gaseous Zr(nBu)Cl3 / PBE0-D3(BJ) / Zr-C bond length (central atom to ligand): 2.159 Å / min. d(Zr-Cl) (central atom–ligand): 2.333 Å / maximum Zr-Cl distance between the central atom and its ligands: 2.345 Å / q_IAO of the central Zr: 1.28 e / Bader charge of the central Zr atom: 2.29 e
gaseous ZrMeCl3, name: trichloro(methyl)zirconium / ωB97X-D3(BJ) / R_Zr–C: 2.172 Å / central atom–ligand distance d(Zr–Cl): 2.326 Å / min ∠C-Zr-Cl: 105 deg / largest C–Zr–Cl bond angle: 106 deg / θ_Cl-Zr-Cl: 113 deg
gaseous Zr(vinyl)(OMe)3 / PBE0-D3(BJ) / Zr-C bond length (central atom to ligand): 2.239 Å / Zr-O bond length (central atom to ligand): 1.920 Å / q_IAO of the central Zr: 1.55 e / Bader charge of the central Zr atom: 2.54 e
gaseous ZrEtCl2⁺, singlet, cation of: dichloro(ethyl)zirconium / ωB97X-D3(BJ) / central atom–ligand distance d(Zr–C): 2.119 Å / central atom–ligand distance d(Zr–Cl): 2.276 Å / bond angle ∠(C–Zr–Cl): 109 deg / θ_Cl-Zr-Cl: 119 deg